First-principles data

Si dangling bond (backed by three O) with B in place of the Si near the interface of SiO2 on Si(001) (model 2), 2.6 angstroms inside the SiO2 (amorphous) from interface 1 by HSE06 (remark: one site in one model; not checked against measurements) → passivation reaction energy (negative if exothermic) exchanging atoms with α-rhombohedral B and Si (Fermi level at mid-gap of Si) -1.58 eV
near-interfacial Ge atom occupying one Si site in a stack of SiO2 on the polar planes of 4H-SiC, in 4H-SiC at a depth of 1.4 Å from its C-face (000-1) interface with SiO2 (no. 2), 4 C in the site's first shell by HSE06 (remark: one site in one model) → net spin moment of the cell at charge 0 0.00 μB, nearest-neighbor distance of the Ge atom, to C, charge state 0 1.943 Å, IAO atomic charge of Ge for the defect in charge state 0 0.90 e
C on As's site with added H near the interface of Al2O3 on As-terminated In0.5Ga0.5As(001), 3.8 Å deep in In0.5Ga0.5As, interface 1, top As-terminated In0.5Ga0.5As(001)/Al2O3 interface by HSE06 (remark: one site in one model) → net spin moment of the cell at charge -2 0.00 μB
CH3CH(CH3)CH3 on Al/Cu-terminated η2-CuAl(001) (axis setting b < c < a) by r2SCAN+rVV10//rev-vdW-DF2 (remark: the same calculation in rev-vdW-DF2 missed its lab check on binding energies) → free energy of adsorption with harmonic vibrational contributions at 200 °C and 10 Pa 0.68 eV, free energy of adsorption with harmonic vibrational contributions at 300 °C and 10 Pa 0.89 eV, free energy of adsorption with harmonic vibrational contributions at 400 °C and 10 Pa 1.11 eV
HfZrO4 in Pc, Al on Zr's site next to F on O's site, polar orthorhombic phase, Hf and Zr in alternate (001) planes, charge +1, spin 1/2, on the O site with 2 Hf and 1 Zr at a mean 2.11 Å, about C1 symmetry, nucleus: Hf with 7 O at 2.02 to 2.30 Å, 2.3 Å from the atom with the most spin by r2SCAN on HSE06 geometries (remark: a lower, rearranged state exists) → Voronoi spin population of the atom -0.007 electrons
clean Au(111) surface after uptake of 6.9 O atoms/nm², reaction H2O(g) → O(surface) + H2(g), surface area of 0.87 nm² per cell by rev-vdW-DF2//r2SCAN+rVV10 (remark: r2SCAN+rVV10 missed its lab check; a rebuilt layer, which a real surface needn't reach) → mean reaction energy between zero coverage and this coverage 2.26 eV
unmodified copper (110), ordered monolayer of the phosphonic acid C12H27O3P (R-PO(OH)2 → RPO3H* + ½ H2, R = dodecyl), molecules packed at 3.72 per nm², 1 to a cell by r2SCAN+rVV10 on rev-vdW-DF2 geometries (remark: not checked against measurements; a thicker slab binds a little more weakly) → SAM formation energy per molecule vs the unfunctionalized surface and gas-phase precursor (negative if exothermic) -3.24 eV
hexagonal germanium oxide, Ti in an interstitial position, in the lowest-energy configuration along its migration path by HSE06 (remark: a rival form or path lies close; not checked against measurements) → charge-state +4 relaxation volume, Fermi level pinned to the valence band edge -34.3 Å3, charge-state +4 relaxation volume, Fermi level pinned to the conduction band edge 1.6 Å3
clean AlN(0001)-2×2 with Al adatoms, reaction AlCl3(g) → AlCl2* + Cl* (dissociative adsorption; AlCl2 goes to the Al adatom and Cl to the Al rest atom) at an adatom and the nearest rest atom (bare Al and bare Al), 1.00 nm² cell by transition-state theory on HSE06-D3(BJ)//r2SCAN+rVV10 (remark: r2SCAN+rVV10 missed its lab check on barriers; a barrierless path may exist; a lower path may exist; one fragment hasn't reached its own site; the saddle may be that of another motion) → common logarithm of the rate constant in s⁻¹ for the adsorbed reactant to cross the barrier at 1100 °C 10.3, common logarithm of the rate constant in s⁻¹ for the adsorbed reactant to cross the barrier at 1350 °C 10.8, common logarithm of the rate constant in s⁻¹ for the adsorbed reactant to cross the barrier at 1600 °C 11.1
cubic aluminium in Fm-3m, cleavage through a sheet of S on Al sites in the (111) plane, sulfur sheet concentration 3.63/nm², equivalent to 1 in every 4 primitive planar cells, neutral supercell, to be split at an interlayer distance of 2.30 Å, S in the still intact crystal by r²SCAN (remark: estimated from the stress that remains) → expansion perpendicular to the sheet 0.31 Å
gas-phase protonolysis TS for RuCl4 + HN(CH3)2 → Ru(N(CH3)2)Cl3 + HCl, singlet PES by ωB97X-D3(BJ) → bond-forming H···Cl distance 1.35 Å, Mayer bond order of the incipient H···Cl bond 0.81
gallium(III) arsenide, Ga-site Hf, neutral charge state, 1 unpaired electron, defect concentration 1 × 10²⁰ cm⁻³ by HSE06 (partly with r2SCAN force constants) + T-matrix and Boltzmann transport (remark: the same calculation in r2SCAN missed its lab check; leaves out scattering by the defect's spin or reorientation; from a small supercell, whose images affect the defect strongly; the force constants are rough) → average phonon-defect scattering rate at 0.5 THz due to the mass difference only 0.028 ns⁻¹, average phonon-defect scattering rate at 1 THz due to the mass difference only 0.70 ns⁻¹, average phonon-defect scattering rate at 1.5 THz due to the mass difference only 12 ns⁻¹, average phonon-defect scattering rate at 2 THz due to the mass difference only 63 ns⁻¹, average phonon-defect scattering rate at 3 THz due to the mass difference only 22 ns⁻¹, average phonon-defect scattering rate at 4 THz due to the mass difference only 6.5 ns⁻¹